First-principles data

When RuNiSi2 [P4mm] is calculated with PET-OMat-S (machine-learned potential), the G_VRH is 77.73 GPa, the E_Hill is 205.8 GPa and the Poisson's ratio (Hill) is 0.324. When RhPt2Zn [C2/m] is calculated with r²SCAN, the density of electronic states g(E) within roughly 0.4 eV on either side of the Fermi level is 0.698 states/eV per atom.